* K2Mn2O3 (space group P21/c): r2SCAN meta-GGA T_CW -745 K
* MgZr2Co2 (space group #71): r2SCAN meta-GGA T_CW 147 K
* ScTi (space group #38): r2SCAN meta-GGA T_CW -91 K
* HfFeGe (space group #139): r2SCAN meta-GGA T_CW 1540 K
* InVF2 (space group #166): r2SCAN meta-GGA T_CW -124 K
* Li3Mn4O8 (space group C2/m): r2SCAN meta-GGA T_CW -204 K
* EuAgBi (space group #194): r²SCAN+U T_CW -14 K
* Ta6FeAl (space group #200): r2SCAN meta-GGA T_CW -337 K
* ZrCoSi (space group #63): r2SCAN meta-GGA (remark: The state that began with all its spins parallel has lost its moments, and lies 4.2 meV per spin above this order in r2SCAN, which is far less than parallel spins do in the model. So its spins don't follow the model, and none of these values can be relied on) T_CW -205 K
* LaCoSi2 (space group #63): r2SCAN meta-GGA (remark: The state that began with all its spins parallel has lost its moments, and lies 2.5 meV per spin above this order in r2SCAN, which is far less than parallel spins do in the model. So its spins don't follow the model, and none of these values can be relied on) T_CW -198 K
* Sc4CoRh2 (space group #166): r2SCAN meta-GGA T_CW -79 K
* V6FeRu (space group #65): r2SCAN meta-GGA T_CW -1020 K
* CuAuO2 (space group #12): r2SCAN meta-GGA T_CW 65 K
* ScCrC2 (space group #194): r2SCAN meta-GGA T_CW -193 K
* Y8Ag2In (space group #12): r2SCAN meta-GGA T_CW 66 K
* CaAg3Fe4O12 (space group #204): r2SCAN meta-GGA T_CW -398 K
* EuBiO2F (space group P21/m): r²SCAN+U T_CW 0.17 K
* Ti3Ta (space group #25): r2SCAN meta-GGA T_CW -48 K
* Cr2AlC MAX phase (space group P63/mmc): r2SCAN meta-GGA T_CW -108 K
* Y2CoAl3 (space group #194): r2SCAN meta-GGA T_CW -112 K
* VRh4CuGa2 (space group #123): r2SCAN meta-GGA T_CW 20 K
* Fe4ZnGa11 (space group #10): r2SCAN meta-GGA T_CW -626 K
* CaFeO2Cl (space group #12): r2SCAN meta-GGA T_CW -607 K
* V4GaAl (space group #123): r2SCAN meta-GGA (remark: The state that began with all its spins parallel has lost its moments, and lies 4.6 meV per spin above this order in r2SCAN, which is far less than parallel spins do in the model. So its spins don't follow the model, and none of these values can be relied on) T_CW -39 K